Computed values

1. orthorhombic MnWC2 (space group #38): PET-OMat-S (machine-learned potential) energy of formation 0.7 eV per atom
2. hexagonal Hf3Pt (space group #194): MACE-MPA-0 (machine-learned potential) energy of formation -0.4 eV per atom
3. rhombohedral Cr2CN (space group #166), collinear AFM, moments changing sign from one (11-20) plane to the next: PBE volume 9 Å³ per atom
4. WMo3S8 (space group Cm), -1% uniaxial strain along [010]: HSE06@PBE calculated smallest direct gap 2.112 eV
5. hexagonal FePtAs (space group #189): SevenNet-l3i5 (machine-learned potential) energy of formation 0.0 eV per atom
6. orthorhombic ordered GaP0.4As0.6 (space group #44): r2SCAN volume 22 Å³ per atom
7. In6Ga2Se5S3 (space group Pm): PBE+D3(BJ) hole mass (harmonic mean over directions) 0.194 m_e
8. trigonal ordered W0.5Mo0.5Te2 (space group #164), ε_biax = -1% in the (0001) plane: rev-vdW-DF2 mean electron mass 0.45 electron masses
9. monoclinic CaMgZnN2 (space group #13): PBE (remark: doubtful) mean electronic relative permittivity 6.904, long-wavelength refractive index (mean over directions) 2.628
10. orthorhombic GaB3N2P2 (space group #25): PBE+D3(BJ) energy of formation -0.1 eV per atom
11. rhombohedral Li8WO6 (space group #148), ε_biax = -1.5% in the (0001) plane: PBEsol energy relative to the unstrained cell 2.954 meV/atom, mean in-plane stress, positive in tension -3.466 GPa
12. orthorhombic ordered IrGe0.5Si0.5 (space group #31): PET-OMat-S (machine-learned potential) volume 15 Å³ per atom